hexagonal BaPt4B (P6/mmm) by DFT-r2SCAN -> mean Bader basin volume (Ba) 21.7 Å³, mean Bader basin volume (Pt) 19.0 Å³, mean Bader basin volume (B) 6.4 Å³
monoclinic Cs3MoSe3 (C2/m) by r²SCAN+rVV10 -> mean Bader basin volume (Cs) 39.5 Å³, mean Bader basin volume (Mo) 18.5 Å³, mean Bader basin volume (Se) 42.2 Å³
tetragonal VMo2 (I4/mmm) by DFT-r2SCAN -> mean Bader basin volume (V) 10.8 Å³, mean Bader basin volume (Mo) 16.7 Å³
tetragonal Ni9AlGe2 (P4/mmm) by DFT-r2SCAN -> mean Bader basin volume (Ni) 11.4 Å³, mean Bader basin volume (Al) 5.0 Å³, mean Bader basin volume (Ge) 12.3 Å³
orthorhombic AcPtSn2 (Cmcm) by DFT-r2SCAN -> mean Bader basin volume (Ac) 27.1 Å³, mean Bader basin volume (Pt) 26.7 Å³, mean Bader basin volume (Sn) 26.2 Å³
tetragonal Ni12Al4C (P4/mmm) by DFT-r2SCAN -> mean Bader basin volume (Ni) 12.8 Å³, mean Bader basin volume (Al) 5.7 Å³, mean Bader basin volume (C) 7.2 Å³
Ir2Cu3 (R-3m) by DFT-r2SCAN -> mean Bader basin volume (Ir) 15.7 Å³, mean Bader basin volume (Cu) 11.0 Å³
tetragonal YIrGa4Al (P4/mmm) by DFT-r2SCAN -> mean Bader basin volume (Y) 15.0 Å³, mean Bader basin volume (Ir) 22.7 Å³, mean Bader basin volume (Ga) 17.6 Å³, mean Bader basin volume (Al) 18.8 Å³
monoclinic Sc2Fe2Si2C (C2/m) by DFT-r2SCAN -> mean Bader basin volume (Sc) 10.6 Å³, mean Bader basin volume (Fe) 13.3 Å³, mean Bader basin volume (Si) 17.5 Å³, mean Bader basin volume (C) 12.5 Å³
orthorhombic Sc3Mg2Ir (Cmmm) by DFT-r2SCAN -> mean Bader basin volume (Sc) 13.9 Å³, mean Bader basin volume (Mg) 20.9 Å³, mean Bader basin volume (Ir) 39.3 Å³
orthorhombic Ac2PtZn3 (Pmm2) by DFT-r2SCAN -> mean Bader basin volume (Ac) 26.7 Å³, mean Bader basin volume (Pt) 29.0 Å³, mean Bader basin volume (Zn) 22.0 Å³
orthorhombic La2PdN (Cmcm) by DFT-r2SCAN -> mean Bader basin volume (La) 22.4 Å³, mean Bader basin volume (Pd) 25.3 Å³, mean Bader basin volume (N) 17.7 Å³
tetragonal ZrMoAl6 (P4/mmm) by DFT-r2SCAN -> mean Bader basin volume (Zr) 16.1 Å³, mean Bader basin volume (Mo) 26.1 Å³, mean Bader basin volume (Al) 14.3 Å³
cubic Ba2AgSb (Fm-3m) by r²SCAN+rVV10 -> mean Bader basin volume (Ba) 29.0 Å³, mean Bader basin volume (Ag) 35.4 Å³, mean Bader basin volume (Sb) 47.5 Å³
SrMg4Rh2 (P42/mnm) by DFT-r2SCAN -> mean Bader basin volume (Sr) 19.8 Å³, mean Bader basin volume (Mg) 8.3 Å³, mean Bader basin volume (Rh) 46.7 Å³
tetragonal Ru2HfIn (P4/mmm) by DFT-r2SCAN -> mean Bader basin volume (Ru) 19.0 Å³, mean Bader basin volume (Hf) 12.6 Å³, mean Bader basin volume (In) 15.3 Å³
C7H7NO3 (P-1) by r²SCAN+rVV10 -> mean Bader basin volume (C) 9.1 Å³, mean Bader basin volume (H) 5.6 Å³, mean Bader basin volume (O) 16.1 Å³, mean Bader basin volume (N) 13.7 Å³
tetragonal HfTiMnRh (P4mm) by DFT-r2SCAN -> mean Bader basin volume (Hf) 13.3 Å³, mean Bader basin volume (Ti) 9.9 Å³, mean Bader basin volume (Mn) 16.5 Å³, mean Bader basin volume (Rh) 20.4 Å³
rhombohedral Sc4CoRh2Au (R-3m) by DFT-r2SCAN -> mean Bader basin volume (Sc) 10.5 Å³, mean Bader basin volume (Co) 19.4 Å³, mean Bader basin volume (Rh) 24.9 Å³, mean Bader basin volume (Au) 25.8 Å³
Na2Th(PO4)2 (C2/c) by DFT-r2SCAN -> mean Bader basin volume (Na) 9.1 Å³, mean Bader basin volume (Th) 16.8 Å³, mean Bader basin volume (P) 2.7 Å³, mean Bader basin volume (O) 15.2 Å³
Y2NiPt3Ge4 (P-4m2) by DFT-r2SCAN -> mean Bader basin volume (Y) 15.5 Å³, mean Bader basin volume (Ni) 14.3 Å³, mean Bader basin volume (Pt) 23.5 Å³, mean Bader basin volume (Ge) 15.8 Å³
NbPd2Ag (P4/mmm) by DFT-r2SCAN -> mean Bader basin volume (Nb) 13.8 Å³, mean Bader basin volume (Pd) 17.2 Å³, mean Bader basin volume (Ag) 16.3 Å³
rhombohedral SrB2TeO6 (R-3) by DFT-r2SCAN -> mean Bader basin volume (Sr) 17.1 Å³, mean Bader basin volume (B) 1.7 Å³, mean Bader basin volume (Te) 13.8 Å³, mean Bader basin volume (O) 15.6 Å³
cubic SrB6 (Pm-3m) by DFT-r2SCAN -> mean Bader basin volume (Sr) 16.7 Å³, mean Bader basin volume (B) 9.5 Å³
monoclinic Sc5TiGa6 (C2/m) by DFT-r2SCAN -> mean Bader basin volume (Sc) 12.2 Å³, mean Bader basin volume (Ti) 13.3 Å³, mean Bader basin volume (Ga) 23.8 Å³
tetragonal GeBSe4 (I41/a) by r²SCAN+rVV10 -> mean Bader basin volume (Ge) 14.9 Å³, mean Bader basin volume (B) 7.0 Å³, mean Bader basin volume (Se) 28.4 Å³
orthorhombic V2Ni (Fmmm) by DFT-r2SCAN -> mean Bader basin volume (V) 11.6 Å³, mean Bader basin volume (Ni) 13.3 Å³
monoclinic SrSiN2 (C2/c) by DFT-r2SCAN -> mean Bader basin volume (Sr) 15.7 Å³, mean Bader basin volume (Si) 3.4 Å³, mean Bader basin volume (N) 16.2 Å³
YbPtAs (P63/mmc) by DFT-r2SCAN -> mean Bader basin volume (Yb) 15.4 Å³, mean Bader basin volume (Pt) 24.5 Å³, mean Bader basin volume (As) 21.4 Å³
orthorhombic In2(O2)F6 (Fmmm) by r²SCAN+rVV10 -> mean Bader basin volume (In) 11.5 Å³, mean Bader basin volume (O) 15.7 Å³, mean Bader basin volume (F) 16.0 Å³
monoclinic K2PaI8 (C2/m) by r²SCAN+rVV10 -> mean Bader basin volume (K) 23.3 Å³, mean Bader basin volume (Pa) 20.9 Å³, mean Bader basin volume (I) 52.7 Å³
tetragonal CuBeAsO4 (I-4) by DFT-r2SCAN -> mean Bader basin volume (Cu) 13.1 Å³, mean Bader basin volume (Be) 1.4 Å³, mean Bader basin volume (As) 7.6 Å³, mean Bader basin volume (O) 14.0 Å³